Computed values

Within r2SCAN+rVV10, the (021) surface of NbNi3 in Pmmn (no spin) is found to have a surface energy of 2.89 J m-2.
Sc3Tc in P63/mmc, No. 194 was studied in r2SCAN, where its magnetization M equals 0.00 μ_B/atom.
Ca2Pd3Ge in R-3m, No. 166 was studied in r2SCAN, where its mean atomic volume equals 18.7 Å³/atom.
YCu3AgBe in R3m, No. 160 was studied in r2SCAN, where its density equals 7.66 g/cc, its ΔE vs. competing phases equals 24 meV/atom, its cohesive energy equals 3.95 eV per atom and its density of states at the Fermi level equals 0.39 per eV per atom.
Within r2SCAN+rVV10, the (0001) surface of GeSb2Se4 in R3m (remark: from the mean of two unlike faces; a learned potential puts a cut that couldn't be used 0.08 J/m² lower) is found to have an electron affinity at the semilocal level of 4.26 eV and an ionisation potential from a semi-local functional of 4.50 eV.
NaCl-type ErBi was studied in revTPSS, where its density equals 10.44 g/cc and its density of states at the Fermi level equals 0.15 per eV per atom.
A neutral Bi vacancy in Ba2Bi2O5 in P21/c was studied in r2SCAN+rVV10, where its vacancy-induced change in total magnetic moment equals 1 Bohr magnetons.
Cu31Ag9 in P1, No. 1 was studied in r2SCAN, where its heat of formation equals 0.09 eV per atom.
Fe7Al in I4/mmm, No. 139 was studied in r2SCAN+rVV10, where its modulus of rigidity equals 72 GPa and its elastic modulus (E) equals 190 GPa.
BiGeTe3 in R-3, No. 148 was studied in r2SCAN+rVV10, where its modulus of rigidity equals 14 GPa and its elastic modulus (E) equals 35 GPa.
Within the study of a defect (r2SCAN, against HSE06's band edges, with one trapped carrier's self-interaction removed), Se-site Bi (Bi_Se) in CdBe2Se3 in Fdd2, No. 43 is found to have a defect formation energy for a midgap Fermi level, minimized over the allowed atomic chemical potentials of 1.87 eV and a defect formation energy at mid-gap on the lowest-energy site under the most favorable growth conditions of 1.84 eV.
The (010) face of Y3AlO6 in Cmc21, No. 36 was studied in r2SCAN+rVV10, where its ionisation potential from a semi-local functional equals 7.22 eV and its electron affinity at the semilocal level equals 2.16 eV.
The (112) face of CaTiPd6 in P4/mmm, No. 123 was studied in r2SCAN, where its surface energy equals 1.44 J m-2.
Within HSE06, Sr3Fe2O5 in Immm, No. 71 is found to have a calculated bandgap energy of 2.15 eV.
Within r2SCAN, the (001) face of GaSn15O32 in Fmmm, No. 69 is found to have a surface energy of 1.22 J m-2.
Within r2SCAN, ordered Zr0.5Ti0.5C in R-3m, No. 166 is found to have a bulk modulus of 242 GPa.